r²SCAN+rVV10 run on isolated Rh atom on free-standing monolayer h-BN with a tetravacancy (one N and its 3 neighbours removed) whose 6 rim sites are occupied by O (remark: this method missed its lab check) finished: −ΔE_ads at the most stable site, relative to the free atom = 0.84 eV, transition-state energy for penetration relative to the free atom = -0.55 eV, lowest-energy-site energy with respect to bulk rhodium = 4.95 eV, saddle-point energy for Rh permeation through the sheet, relative to bulk Rh = 5.24 eV, ΔE_min (ref. adatom on pristine sheet) = 0.16 eV, energy of the penetration transition state referenced to the adatom on the pristine sheet = 0.45 eV
r²SCAN+rVV10 run on single Ti atom on free-standing ML 1T-HfS2 with a top-bottom S vacancy pair at the shortest possible separation (remark: this method missed its lab check) finished: −ΔE_ads at the most stable site, relative to the free atom = 4.63 eV, lowest-energy-site energy with respect to bulk titanium = 0.24 eV, ΔE_min (ref. adatom on pristine sheet) = -0.54 eV
r²SCAN+rVV10 run on Ag on free-standing graphene with an O_4 divacancy (O substituting rim carbons) (remark: this method missed its lab check) finished: −ΔE_ads at the most stable site, relative to the free atom = 0.30 eV, transition-state energy for penetration relative to the free atom = 1.51 eV, lowest-energy-site energy with respect to bulk silver = 2.86 eV, saddle-point energy for Ag permeation through the sheet, relative to bulk Ag = 4.68 eV, ΔE_min (ref. adatom on pristine sheet) = -0.03 eV, energy of the penetration transition state referenced to the adatom on the pristine sheet = 1.79 eV
r²SCAN+rVV10 run on lone Zn atom on a substrate-free h-BN monolayer having a single vacancy at an B site (remark: this method missed its lab check) finished: −ΔE_ads at the most stable site, relative to the free atom = 4.88 eV, transition-state energy for penetration relative to the free atom = -4.28 eV, lowest-energy-site energy with respect to bulk zinc = -3.19 eV, saddle-point energy for Zn permeation through the sheet, relative to bulk Zn = -2.60 eV, ΔE_min (ref. adatom on pristine sheet) = -4.74 eV, energy of the penetration transition state referenced to the adatom on the pristine sheet = -4.14 eV
RPBE on r²SCAN+rVV10 geometries run on one Re adatom on unsupported graphene with a tri-vacancy (remark: the same calculation in r2SCAN+rVV10 missed its lab check; a second code binds it more weakly) finished: −ΔE_ads at the most stable site, relative to the free atom = 8.07 eV, transition-state energy for penetration relative to the free atom = -7.68 eV
RPBE on r²SCAN+rVV10 geometries run on one Hf atom on suspended single-layer 1H-MoSe2 containing one Mo vacancy (remark: the same calculation in r2SCAN+rVV10 missed its lab check) finished: −ΔE_ads at the most stable site, relative to the free atom = 11.78 eV, transition-state energy for penetration relative to the free atom = -5.43 eV, ΔE_min (ref. adatom on pristine sheet) = -10.31 eV, energy of the penetration transition state referenced to the adatom on the pristine sheet = -3.96 eV
HSE06+rVV10 on r²SCAN+rVV10 geometries run on single Mo atom on free-standing graphene with a divacancy co-doped by N and O alternating over its 4 rim sites (remark: the same calculation in r2SCAN+rVV10 missed its lab check; a lower state that displaces an atom of the sheet isn't counted) finished: −ΔE_ads at the most stable site, relative to the free atom = 3.81 eV, ΔE_min (ref. adatom on pristine sheet) = -3.55 eV
RPBE on r²SCAN+rVV10 geometries run on one Mn atom on free-standing pristine monolayer GaS (remark: the same calculation in r2SCAN+rVV10 missed its lab check) finished: −ΔE_ads at the most stable site, relative to the free atom = 1.05 eV, transition-state energy for penetration relative to the free atom = 0.52 eV
rev-vdW-DF2 on r²SCAN+rVV10 geometries run on one Au atom on free-standing graphene with a single C vacancy, at 6% biaxial tension (remark: the same calculation in r2SCAN+rVV10 missed its lab check) finished: −ΔE_ads at the most stable site, relative to the free atom = 4.05 eV, transition-state energy for penetration relative to the free atom = -3.35 eV, ΔE_min (ref. adatom on pristine sheet) = -3.54 eV, energy of the penetration transition state referenced to the adatom on the pristine sheet = -2.84 eV
RPBE on rescaled r²SCAN geometries run on Al (space group Fm-3m), Ru-N pair (Ru on Al's site and interstitial N), 108-site supercell, 4.29 Å apart, sharing 1 host neighbour, N beside 4 Al (remark: not checked against measurements; takes r2SCAN's k-mesh correction, which is too large for this functional; may not be converged with the k-mesh) finished: binding energy of the complex (positive if association is favoured) = 0.086 eV
HSE06+rVV10 on r²SCAN+rVV10 geometries run on single-atom Ca on a free-standing graphene monolayer with a 4-atom vacancy (central C + 3 first neighbours) (remark: the same calculation in r2SCAN+rVV10 missed its lab check) finished: −ΔE_ads at the most stable site, relative to the free atom = 4.14 eV, transition-state energy for penetration relative to the free atom = -3.31 eV, ΔE_min (ref. adatom on pristine sheet) = -3.23 eV, energy of the penetration transition state referenced to the adatom on the pristine sheet = -2.41 eV
RPBE on rescaled r²SCAN geometries run on copper (space group Fm-3m, cubic), interstitial N paired with Cl substituting for Cu, supercell: 108 sites, separation: 3.25 Å, shared host neighbors: none, Cu neighbors of N: 6 (remark: not checked against measurements) finished: binding energy of the complex (positive if association is favoured) = 0.262 eV